First-principles data

Calculations on the (001) surface plane of Sc$_{2}$ZrN$_{3}$ (#71) (9.5 Å film) with HSE12s yield a work function of 2.3 eV.
With r2SCAN, we obtain for the (010) surface of Y6RhZn5 (Cmmm) (22.2 Å film) a mean distance to the nearest neighbour of 2.990 Å, a distance between the film's outermost nuclei of 19.94 Å and a shortest distance between two atoms of 2.857 Å.
Calculations on the (11-20) surface plane of ordered AlP$_{0.2}$As$_{0.2}$Sb$_{0.6}$ (#160) (6.3 Å film) with HSE06 yield an ionization energy of 5.5 eV.
Calculations on YRuSb$_{2}$ (#129) with LDA (remark: doubtful: it includes the strain energy of another functional's geometry) yield a formation energy of -0.7 eV per atom.
With PBEsol, we obtain for CaPuO$_{4}$ (#166) a largest spin moment on one atom of 1.966 μB.
Calculations on a Zn atom occupying a Mg lattice site in MgAg$_{2}$SnTe$_{4}$ (#121) (1 in 5) with HSE06 yield a calculated widest gap near the Fermi level of 0.824 eV and a calculated gap between filled and empty levels of 0.824 eV.
Calculations on an Al atom occupying a Sn lattice site (site 1 of 3) in Ba$_{2}$MgAg$_{3}$Sn$_{4}$ (#21) (1 in 12) with r2SCAN yield a lattice constant a of 6.699 Å, a lattice constant b of 6.691 Å, a lattice constant c of 12.05 Å, a mean distance from the doped site to its 4 nearest neighbours of 2.748 Å and a change in volume per atom of -1.050 %.
With PBEsol, we obtain for Ca$_{2}$NiAgC (#123) a density of states within about 0.4 eV of the Fermi level of 0.388 states/eV per atom, a shear modulus (Hill average) of 40.52 GPa, a Young's modulus (Hill average) of 102.7 GPa, an elastic constant C11 of 137.5 GPa, an elastic constant C12 of 20.22 GPa and an elastic constant C13 of 25.03 GPa.
With PBEsol+DMFT, we obtain for NiPtBi$_{2}$ (#164) a largest lasting moment of a d shell in the paramagnet of 0.093 μB, a largest instantaneous moment of a d shell of 0.973 μB and a mass enhancement of the quasiparticles of 1.214.
Calculations on Ca$_{2}$NH (#227) with PET-OMAD-S (machine-learned potential) yield a shear modulus (Hill average) of 28.10 GPa, a Young's modulus (Hill average) of 72.37 GPa, an elastic constant C11 of 73.02 GPa, an elastic constant C12 of 48.68 GPa, an elastic constant C44 of 48.67 GPa and a Poisson's ratio (Hill average) of 0.288.
Calculations on a sheet of Li2TeCl6 (P-31m) (3 layers) with vdW-DF3-opt1 yield an ionization energy of 7.4 eV.
Calculations on a S atom occupying a N lattice site in Zr$_{4}$N (#221) (1 in 8) with OFR2 yield a density of states within about 0.4 eV of the Fermi level of 0.840 states/eV per atom.
Calculations on IrRh$_{2}$NiAl$_{4}$ (#166) with r2SCAN yield a calculated band gap of 0.0 eV.
With r2SCAN, we obtain for neutral interstitial Li in MgCd$_{2}$Te$_{3}$ (#156) (36-atom cell) a largest shift of a host atom of 0.128 Å.
With MS-PBEl, we obtain for Au3Ag2Zn2 (C2/m) a density of states within about 0.4 eV of the Fermi level of 0.251 states/eV per atom.
Calculations on a two-dimensional crystal of Cu$_{2}$CrS$_{4}$ (#121) (2 layers) with optB88-vdW yield an ionization energy of 5.5 eV.
Calculations on a sheet of MnS2O6F2 (P-3) (3 layers) with r2SCAN+rVV10 yield a cleavage energy of 0.2 J/m².
Calculations on TiTaCN (#160) with r2SCAN yield a volume of 10 Å³ per atom.
With LDA, we obtain for a Hg atom occupying a Zn lattice site (next to 2 Au, 6 Mg and 2 Zn) in Mg$_{3}$Au$_{2}$Zn$_{4}$ (#12) (1 in 16) (remark: doubtful: it includes the strain energy of another functional's geometry) a substitution energy of -0.5 eV.
Calculations on SrGe$_{2}$ (#166) with HSE06 yield a calculated gap between filled and empty levels of 0.000 eV.
Calculations on the (101) surface plane of Hf$_{2}$Cu$_{2}$Ga (#127) (13.2 Å film) with MACE-MPA-0 (machine-learned potential) yield a surface energy of 1.7 J/m².
Calculations on a neutral missing Nb atom in Cs$_{5}$Nb$_{2}$S$_{4}$Br$_{9}$ (#71) (40-atom cell) with PBEsol yield a net spin moment of the cell of 1 μB and a largest spin moment on one atom of 0.294 μB.
Calculations on Ra$_{2}$PdO$_{3}$ (#71) with HSE06 yield a lattice constant a of 3.986 Å, a lattice constant b of 4.134 Å, a lattice constant c of 13.60 Å, a density of 8.986 g/cm³, a mean distance to the nearest neighbour of 2.297 Å and a shortest distance between two atoms of 2.050 Å.
With PBEsol, we obtain for the (001) surface plane of CaCrO$_{3}$ (#62) (10.5 Å film) (remark: not the ground state) a surface energy of 1.1 J/m².